First-principles data

ScAgSn (P-62m), Pb substituting for Ag, 16.7% Pb
functional: DFT (PBEsol)
density of electronic states g(E) within roughly 0.4 eV on either side of the Fermi level: 0.558 states/eV per atom

SnCSi$_{6}$ (R3m), Al at the C position, 1 in 4
functional: DFT (PBE)
remark: doubtful
density of electronic states g(E) within roughly 0.4 eV on either side of the Fermi level: 0.152 states/eV per atom

PtHg$_{2}$GaPb$_{2}$ (R$\bar{3}$m)
functional: r2SCAN meta-GGA
density of electronic states g(E) within roughly 0.4 eV on either side of the Fermi level: 0.353 states/eV per atom

rock-salt tantalum carbide (Fm$\bar{3}$m), neutral Ta-site vacancy, 32-atom cell
functional: DFT (PBEsol)
density of electronic states g(E) within roughly 0.4 eV on either side of the Fermi level: 0.311 states/eV per atom

Pb3CdSn2Te3Se3 (Amm2)
functional: r2SCAN meta-GGA
density of electronic states g(E) within roughly 0.4 eV on either side of the Fermi level: 0.068 states/eV per atom

Ir$_{2}$AlGa (P4/mmm)
functional: r²SCAN+rVV10
density of electronic states g(E) within roughly 0.4 eV on either side of the Fermi level: 0.265 states/eV per atom

Ti$_{2}$AlN (P6$_{3}$/mmc)
functional: DFT (PBEsol)
density of electronic states g(E) within roughly 0.4 eV on either side of the Fermi level: 0.441 states/eV per atom

Y2Fe3CoB4 (C222)
functional: DFT (PBEsol)
density of electronic states g(E) within roughly 0.4 eV on either side of the Fermi level: 0.685 states/eV per atom
DOS spin polarization near E$_{F}$: -14.80 %
maximum atom-resolved spin moment: 0.400 μ_B
ΔH$_{mix}$ relative to YCo$_{2}$B$_{2}$ (I4/mmm) and YFe$_{2}$B$_{2}$ (I4/mmm): -1.915 meV/atom

Ta$_{3}$NbC$_{4}$ (R$\bar{3}$m), neutral Ta-site vacancy (site 1 of 2), 32-atom cell
functional: r2SCAN meta-GGA
density of electronic states g(E) within roughly 0.4 eV on either side of the Fermi level: 0.304 states/eV per atom

Hf$_{2}$ZrSTe$_{5}$ (Cm)
functional: optB88-vdW
density of electronic states g(E) within roughly 0.4 eV on either side of the Fermi level: 0.245 states/eV per atom

Au$_{4}$PbBi (I$\bar{4}$m2), under -0.8% of biaxial strain in the (001) plane
functional: DFT (PBE)
density of electronic states g(E) within roughly 0.4 eV on either side of the Fermi level: 0.337 states/eV per atom

1T-platinum diselenide (P$\bar{3}$m1), neutral Pt-site vacancy, under -1.5% of biaxial strain in the (0001) plane, 27-atom cell
functional: PBE+D3(BJ)
density of electronic states g(E) within roughly 0.4 eV on either side of the Fermi level: 0.368 states/eV per atom

Ca2Pd3Ge (R-3m), neutral Ca-on-Ge antisite, 24-atom cell
functional: SCAN
density of electronic states g(E) within roughly 0.4 eV on either side of the Fermi level: 0.425 states/eV per atom

Nb2S3Se (P3m1), Ta substituting for Nb (site 4 of 4), 25% Ta
functional: GFN1-xTB (tight binding)
density of electronic states g(E) within roughly 0.4 eV on either side of the Fermi level: 0.929 states/eV per atom

YTi2AlN4 (P-42m)
functional: DFT (PBE)
density of electronic states g(E) within roughly 0.4 eV on either side of the Fermi level: 0.494 states/eV per atom

SrAl4 (I4/mmm)
functional: DFT (PBEsol)
density of electronic states g(E) within roughly 0.4 eV on either side of the Fermi level: 0.290 states/eV per atom